Computed values

We ran PBEsol on Ag substituting for Au in PdAu (space group R-3m) (under -0.5% of biaxial strain in the (0001) plane ({111} on the underlying cubic axes), 1 in 16) (remark: doubtful) and found that its DOS within ~0.4 eV of EF is 0.644 states/eV per atom.

We ran vdW-DF2 on 1T-TiS2 (space group P-3m1) (under +1.5% of biaxial strain in the (0001) plane) (remark: doubtful: the average over energy may be far from the value at the Fermi level itself, and can even change the other way) and found that its DOS within ~0.4 eV of EF is 0.203 states/eV per atom.

When W_{Ta} in VTaC₂ (space group P4/mmm, tetragonal) (substitution level 1/8) is calculated with r²SCAN+D3(BJ)-ATM, the DOS within ~0.4 eV of EF is 0.494 states/eV per atom.

When neutral Ge_{Si} (next to 1 Ge and 3 Si) in Si₂GeSn (space group P3m1, trigonal) (36-atom simulation cell) is calculated with PBE, the DOS within ~0.4 eV of EF is 0.128 states/eV per atom.

We ran RPBE+D3 on In_{Pb} in Li₄Au₂GaPb (space group R3m, rhombohedral) (substitution level 1/4) and found that its DOS within ~0.4 eV of EF is 0.290 states/eV per atom.

When Pd₂Au₃Sb₂Si₃ (space group P2/m, monoclinic) is calculated with RPBE, the DOS within ~0.4 eV of EF is 0.372 states/eV per atom.

When Hf₃Zr₂N₅ (space group Immm, orthorhombic) is calculated with PBEsol, the DOS within ~0.4 eV of EF is 0.306 states/eV per atom.

When neutral V_{Zr} (site 2 of 3) in Zr₄CN₃ (space group P4/mmm, tetragonal) (+2.4% biaxial strain in the (001) plane, 32-atom supercell) is calculated with LDA, the DOS within ~0.4 eV of EF is 0.260 states/eV per atom.

When CaPdPb (space group P6̄2m, hexagonal) is calculated with PBEsol, the DOS within ~0.4 eV of EF is 0.469 states/eV per atom.

When Sb_{Ta} in TaNbVN₃ (space group P3m1, trigonal) (substitution level 1/4) is calculated with PBEsol, the DOS within ~0.4 eV of EF is 0.113 states/eV per atom.

We ran PBEsol on Sb substituting for P in SrCo2P2 (space group I4/mmm) (10% Sb) and found that its DOS within ~0.4 eV of EF is 0.701 states/eV per atom, its spin polarisation near the Fermi level is 14.42 %, its net spin magnetisation per cell is 3.954 μ_B and its maximum atom-resolved spin moment is 0.411 μ_B.

We ran optB86b-vdW on neutral V_{Ti} in TiTaC₂ (space group R3̄m, rhombohedral) (32-atom simulation cell) and found that its DOS within ~0.4 eV of EF is 0.260 states/eV per atom.

When neutral V_{W} in TiW (space group Pm3̄m, cubic) (32-atom simulation cell) is calculated with PBEsol, the DOS within ~0.4 eV of EF is 1.405 states/eV per atom.

When neutral Nb_{Hf} in HfNb₂CN₂ (space group P3̄m1, trigonal) (24-atom simulation cell) is calculated with PBEsol, the DOS within ~0.4 eV of EF is 0.374 states/eV per atom.

We ran RPBE on a nanosheet of HfTaS₂TeSe (remark: doubtful) and found that its DOS within ~0.4 eV of EF is 0.388 states/eV per atom.

When delta-Pd₂Al₃ is calculated with PBE, the DOS within ~0.4 eV of EF is 0.241 states/eV per atom.

When TiTaGe₂Si₂ (space group F222, orthorhombic) is calculated with PBEsol, the DOS within ~0.4 eV of EF is 0.299 states/eV per atom.

When HfWO4 (space group Pc) is calculated with PBE, the DOS within ~0.4 eV of EF is 0.363 states/eV per atom.

When a nanosheet of Pb₃Si₂C₃ is calculated with PBEsol, the DOS within ~0.4 eV of EF is 0.208 states/eV per atom.

We ran PBE on TiVNb₂O₈ (space group Immm, orthorhombic) and found that its DOS within ~0.4 eV of EF is 0.473 states/eV per atom, its spin polarisation near the Fermi level is 55.26 %, its maximum atom-resolved spin moment is 1.448 μ_B and its ΔE_mix vs. Cmmm VNbO₄ and Cmmm TiNbO₄ is -9.633 meV per atom.

When a neutral N vacancy (site 6 of 7) in Hf7ZrCN7 (space group P1) (32-atom cell) is calculated with r2SCAN, the DOS within ~0.4 eV of EF is 0.239 states/eV per atom.

We ran r2SCAN on neutral V_{W} (site 1 of 2) in WMo₃N₂ (space group Pmm2, orthorhombic) (24-atom simulation cell) and found that its DOS within ~0.4 eV of EF is 0.503 states/eV per atom.

We ran PBEsol on neutral Sb_{Ga} (next to 4 As) in Ga₂AsSb (space group R3m, rhombohedral) (32-atom simulation cell) (remark: doubtful) and found that its DOS within ~0.4 eV of EF is 0.132 states/eV per atom.

We ran LDA on NbGe₂ (space group P3₂12, trigonal) (remark: doubtful: the average over energy may be far from the value at the Fermi level itself, and can even change the other way) and found that its DOS within ~0.4 eV of EF is 0.354 states/eV per atom.